DFT results

formula & system & theory & remark & result \\
\hline
amorphous Al$_{2}$O$_{3}$ slab terminated by 7.2 F per nm² & reaction F* + HfCl4 → Cl* + HfFCl3, at a gas pressure of 10 Pa, in a 1.11 nm² simulation cell & transition-state theory on rev-vdW-DF2//r²SCAN+rVV10 & this method missed its lab check on sticking probabilities; a higher saddle may lie on the way; a lower path may exist; includes a rearrangement of the surface; one patch of a glass that a learned potential made; other bonds change too; the saddle may be that of another motion; the slab has a lower form; with estimated vibrations & log10 of the net rate per site in s⁻¹, ignoring competing reactions (150 °C) 3.3; log10 of the net rate per site in s⁻¹, ignoring competing reactions (250 °C) 2.6; log10 of the net rate per site in s⁻¹, ignoring competing reactions (350 °C) 2.0; log10 of the net rate per site in s⁻¹, ignoring competing reactions (450 °C) 1.6 \\
bare Cu(111) & reaction [C6H6N]* + CoCp2 → C5H5* + [C6H6N]Co(C5H5) (CoCp2 = bis(cyclopentadienyl)cobalt) at a full inhibitor layer of aniline (bound by aniline → C6H6N* + ½ H2; 5.4 per nm²), 1.48 nm² cell, gas at 10 Pa & transition-state theory on optB88-vdW//r²SCAN+rVV10 & not checked against measurements; a surface atom is drawn up, over an unknown barrier; an inhibitor lifts off the surface, over an unknown barrier; from a constrained structure, not a true saddle; the final products' energy is unknown; with estimated vibrations & log10 of the net rate per site in s⁻¹, ignoring competing reactions (150 °C) -28.6; log10 of the net rate per site in s⁻¹, ignoring competing reactions (250 °C) -23.4; log10 of the net rate per site in s⁻¹, ignoring competing reactions (350 °C) -19.8 \\